First-principles data

compound	case	functional	remark	result
bare RuAl(110)	F atom (in F5Mo; bonded to Mo, and to Al of the surface; F-Mo 2.06 Å, F-surface Al 1.84 Å) of reacted MoF6 (split into F5Mo (on Al and Ru) and F (on Al and Ru)), coverage 1.00 per nm²	RPBE ΔSCF on r2SCAN+rVV10 geometries	not checked against measurements; other products may be lower	F 1s core-level shift (CLS) from F bound to Mo in gas-phase MoF6 after conversion to the vacuum scale by adding the adsorbate-free surface's work function -3.32 eV
bare alpha-Al2O3 (0001)	F atom (bonded to Cl, and to Al of the surface) of intact adsorbed ClF3, 0.73 nm⁻² coverage	PBEsol ΔSCF on r2SCAN+rVV10 geometries	not checked against measurements; at best metastable, as a reacted form is lower; less sure, as electrons probably drifted into a level that the hole pulls down	F 1s CLS (ref. F bonded to Cl in ClF3 gas, heavy-neighbour distance 1.71 Å) -1.21 eV
(101) surface of α-cristobalite SiO2 with Si-CH3 groups at a coverage of 4.9 nm⁻²	F atom (in C4F6; bonded to C; F-C 1.37 Å; one of 3 alike) of reacted hexafluorobutadiene (turned into C5H3F6 (with CH3 from the slab, on Si)), 0.61 nm⁻² coverage	r2SCAN ΔSCF on r2SCAN+rVV10 geometries	not checked against measurements; other products may be lower	F 1s CLS (ref. F bonded to C in C4F6 gas, heavy-neighbour distance 1.31 Å) -2.74 eV; initial-state part of the F 1s shift (relative to F bonded to C in gaseous C4F6, 1.31 Å from its heavy neighbour) -1.87 eV; final-state (screening) part of the F 1s shift (relative to F bonded to C in gaseous C4F6, 1.31 Å from its heavy neighbour) -0.87 eV
bare amorphous InGaZnO4 substrate	F atom (in CF; bonded to C) of reacted CF2 (split into CF (on Ga and O) and F (on Ga and Zn)), 0.86 nm⁻² coverage	HSE06 ΔSCF on r2SCAN+rVV10 geometries	not checked against measurements; one small patch, and a learned potential made the glass; other products may be lower; less sure, as electrons probably drifted into a level that the hole pulls down	F 1s core-level shift with respect to C-bound F in gaseous CF2 -1.31 eV
monoclinic HfO2	Si_{Hf}-F_{O} associate, charge +1, on the O site with 3 Hf at 2.04 to 2.14 Å, atom: F with 2 Hf at 2.12 to 2.22 Å, 3 O at 2.54 to 2.75 Å and 1 Si at 2.57 Å, part of the defect	r2SCAN ΔSCF	such values missed their lab check, which had only other elements	F 1s XPS chemical shift vs. F on the O site (q = +1) -1.10 eV; F 1s BE shift due to initial-state effects, relative to the F-on-O defect at q = +1 -0.98 eV; F 1s XPS shift due to final-state effects (referenced to fluorine substituting for oxygen in the +1 charge state) -0.12 eV
clean Ir(111) surface	F atom (bonded to C; one of 3 alike) of intact adsorbed CF3, 0.98 nm⁻² coverage	r2SCAN ΔSCF on r2SCAN+rVV10 geometries	not checked against measurements	F 1s core-level shift (CLS) from F bound to H in gas-phase HF after conversion to the vacuum scale by adding the adsorbate-free surface's work function -3.20 eV; initial-state contribution to the F 1s core-level shift relative to F bonded to H in gas-phase HF, with the work function of the adsorbate-free surface added 0.92 eV; final-state contribution to the F 1s core-level shift relative to F bonded to H in gas-phase HF, with the work function of the adsorbate-free surface added -4.12 eV
a-Si3N4 with 4.3 NH2/nm² and 4.3 NH/nm²	F atom (bonded to Si of the surface) of reacted hexafluorobutadiene (split into C4F5 (on N) and F (on Si)), 0.86 nm⁻² coverage	r2SCAN ΔSCF on r2SCAN+rVV10 geometries	not checked against measurements; one small patch, and a learned potential made the glass; the surface is metastable, as it has a lower form; other products may be lower	F 1s CLS (ref. F bonded to C in C4F6 gas, heavy-neighbour distance 1.31 Å) -5.09 eV; initial-state part of the F 1s shift (relative to F bonded to C in gaseous C4F6, 1.31 Å from its heavy neighbour) -3.74 eV; final-state (screening) part of the F 1s shift (relative to F bonded to C in gaseous C4F6, 1.31 Å from its heavy neighbour) -1.35 eV
bare C54-TiSi2(001)	F atom (bonded to Ti of the surface; one of 2 alike) of reacted NF3 (split into N (on Si and Ti), F (on Si) and 2 × F (on Ti)), coverage 0.64 per nm²	PBEsol ΔSCF on r2SCAN+rVV10 geometries	not checked against measurements; the thin slab distorts; the surface is metastable, as it has a lower form; other products may be lower	F 1s core-level shift (CLS) from F bound to N in gas-phase NF3 after conversion to the vacuum scale by adding the adsorbate-free surface's work function -7.18 eV